Q: What does harmonic transition-state theory on optB88-vdW//rev-vdW-DF2 give for the reaction CH2OH* → CH2* + OH* on Rh(100) (remark: the same calculation in rev-vdW-DF2 missed its lab check on barriers)?
A: The log10 k_f(200 °C) in s⁻¹ is 7.0, the log10 k_f(300 °C) in s⁻¹ is 8.0, the log10 k_f(400 °C) in s⁻¹ is 8.7 and the lg(k_rev/s⁻¹) at 300 °C, site-normalised, unit coverages is 2.8.

Task: estimate the ωB97X-D3(BJ) result for an intermediate in the gas-phase ligand-exchange reaction CoCl2 + AlH(CH3)2 → CoHCl + Al(CH3)2Cl (quartet, with both the old and the new bonds).
Answer: Al–Cl distance (bond formed in the reaction) 2.31 Å and Al–Cl Mayer BO (bond made in the reaction) 0.56

Task: estimate the DFT-HSE06 result for Be-vacancy-assisted migration of Be-site Cd in α-BeO (path: the lowest for long-range travel within one plane, charge -2) (remark: a rival form or path lies close; not checked against measurements).
Answer: activation volume for migration (positive when the barrier increases with pressure) 1.0 Å3, ∂E_m/∂ε_biax in the (001) plane, tensile strain positive 45 meV/%, minimum strain derivative of the migration barrier over orientations, uniaxial stress along [100] (tensile strain positive) -18 meV/% and max. dE_m/dε over orientations (uniaxial stress ∥ [100], tensile ε > 0) 87 meV/%

Q: What does BEEF-vdW on rev-vdW-DF2 geometries give for an ordered monolayer of the thiol C12H26S (R-SH → RS* + H*, R = dodecyl, H* on a surface anion) on adsorbate-free RuO2(110) (surface density 2.55 molecules per nm², 1 in each cell) (remark: this kind of calculation missed its lab check; r2SCAN+rVV10's magnetism here may be an artefact; such changes were mostly too negative; without spin, though the layer may be magnetic)?
A: The work function change upon coating is -0.77 eV.

Q: What does RPBE on rescaled r2SCAN geometries give for Os2Al3 (I4/mmm, No. 139) (remark: not checked against measurements)?
A: The bulk ballistic conductance per unit area along [100] at 300 K is 0.537 ×10¹⁵ S/m².

Task: estimate the dielectric-dependent r2SCAN hybrid on r2SCAN geometries result for Na on Cd's site at the Cd core of the Frank partial of interstitial type in CdTe (F-43m, No. 216) ((111) stacking fault bounded by a 1/3⟨111⟩ partial running along ⟨110⟩, minimum-energy core found, linear defect density 1 per 18.5 Å) (remark: the same calculation in r2SCAN missed its lab check in Si; the core shifts or is rebuilt, so it depends on the defects' spacing; includes the potential of a charged line, which depends on the cell).
Answer: dislocation binding energy (positive = attractive), E_F at 65% of the gap above the VBM, charge +1 at the core and -1 in the bulk 1.04 eV

Q: What does DFT-r2SCAN give for an In atom (bonded to 5 O; 3.09 Å from the defect) at an O vacancy holding one H (charge +1; as H on metal; the missing O was bonded to 3 In and 1 Zn; nearest metals In at 1.9 Å, In at 2.3 Å, In at 2.3 Å, Zn at 2.7 Å and In at 3.3 Å) in amorphous In-Zn-O with In:Zn = 2:1 (remark: not checked against measurements; a learned potential made the glass; without the cell's charged background, about 0.2 eV higher per unit of positive charge; with the core hole its sign may differ)?
A: The initial-state ΔBE(In 1s) vs. the In mean in the defect-free film is -0.12 eV and the initial-state In 1s core-level binding energy shift relative to the same atom in the defect-free structure is -0.14 eV.

Task: estimate the rev-vdW-DF2 result for CH3Br* → CH3* + Br* on the Sc/Si-terminated ScSi(010) surface (lattice constants c < a < b) (remark: not checked against measurements).
Answer: energy change of the surface reaction, each species adsorbed on its own -2.57 eV

Task: estimate the DFT-r2SCAN result for an O atom (neighbours Ga at 1.99 Å (which has 5 O), In at 2.15 Å (5 O), In at 2.22 Å (6 O), In at 2.23 Å (5 O); 2.49 Å from the defect) at an O vacancy holding one H (charge +1; as H on metal; the missing O was bonded to 4 In; nearest metals In at 2.0 Å, In at 2.2 Å, In at 2.3 Å, In at 2.6 Å and In at 3.6 Å) in amorphous In-Ga-O with In:Ga = 2:1 (remark: such values missed their lab check; a learned potential made the glass).
Answer: NQCC C_Q for ¹⁷O 2.48 MHz and quadrupolar asymmetry 0.58

Q: What does rev-vdW-DF2 give for the reaction CH3OH* → CH2OH* + H* on Ru(0001) precovered with 2.9 tmm per nm² (1.02 nm² cell, tmm: trimethylenemethane) (remark: not checked against measurements)?
A: The energy change of the surface reaction, each species adsorbed on its own is 0.19 eV.

Q: What does r2SCAN ΔSCF give for a Zn atom (with a share of the trapped electrons; neighbours O at 2.01, 2.08 and 2.15 Å; nearest metal In at 2.61 Å; 5.16 Å from the defect) at interstitial H (charge -1; as a hydroxyl; nearest metals Zn at 2.3 Å, Zn at 2.5 Å, Zn at 2.5 Å, Zn at 2.5 Å and In at 2.8 Å) in amorphous In-Zn oxide (In:Zn = 1:5) (remark: not checked against measurements; a learned potential made the glass; it may ionize in a larger cell; metals trap two of the electrons, and in HSE06 such forms are almost never as stable as charge +1; includes a lasting rearrangement of the glass; without the cell's charged background, about 0.2 eV higher per unit of positive charge)?
A: The ΔBE(Zn 2p) relative to the Zn mean in the defect-free film is 0.16 eV.

Q: What does r2SCAN ΔSCF give for In on Hf's site next to S on O's site in monoclinic HfO2 (P21/c) (charge +3, on the O site with 4 Hf at 2.14 to 2.25 Å, atom: S with 2 O at 1.60 to 1.62 Å, 1 In at 2.59 Å and 3 Hf at 2.67 to 3.28 Å, part of the defect) (remark: such values missed their lab check, which had only other elements)?
A: The S 2p binding energy minus that of sulfur substituting for oxygen in charge state 0 is 5.94 eV, the initial-state contribution to the S 2p core-level shift relative to substitutional S on the O site in charge state 0 is 5.68 eV and the core-hole screening contribution to the S 2p binding-energy shift with respect to substitutional S_O with charge 0 is 0.26 eV.

Task: estimate the DFT-HSE06 result for the V_{O}–V_{O} pair in theta-Al2O3 (charge +1, spin 1/2, on the O site with 3 Al at a mean 1.83 Å and the O site with 3 Al at a mean 1.79 Å, about C1 symmetry, nucleus: O with 3 Al at 1.76 to 1.88 Å, 1.78 Å from the atom with the most spin) (remark: this charge is never the stable one).
Answer: isotropic ¹⁷O HFCC -12.3 MHz, anisotropic ¹⁷O hyperfine coupling constant b (A∥ = a + 2b) -4.17 MHz, eQV_zz/h at the ¹⁷O nucleus 4.16 MHz, η_EFG 0.17, Voronoi spin population of the atom 0.028 electrons and N_s↑ − N_s↓ in the atom's PAW sphere 0.002 electrons

Task: estimate the LAK on r2SCAN geometries result for a Ga atom (bonded to 5 O; 3.41 Å from the defect) at an O vacancy with two H 3.5 and 4.1 Å away (charge 0; as two H on metals; the missing O was bonded to 1 In and 2 Ga; the metals nearest to the vacant site are Ga at 2.0 Å, In at 2.0 Å, Ga at 2.3 Å, In at 3.0 Å and In at 3.5 Å) in amorphous In-Ga-O with In:Ga = 1:2 (remark: such values missed their lab check; a learned potential made the glass).
Answer: ⁷¹Ga quadrupole coupling C_Q (eQV_zz/h) -15.0 MHz

Q: What does DFT-r2SCAN give for the P_{In}–Sn_{In} pair in InP (charge +1, atom: P with 3 P at 2.24 Å, part of the defect)?
A: The ground-state Bader charge of P is 0.00 e and the Δq_Bader(P) relative to the pristine bulk is 0.82 e.

Q: What does RPBE give for an isolated Ag adatom at the A-type step (square microfacet) of Re(0001) (remark: the same calculation in r2SCAN+rVV10 missed its lab check on metal adatoms)?
A: The E_ad at the lower side of the step edge (isolated-atom reference, negative = stable) is -2.526 eV.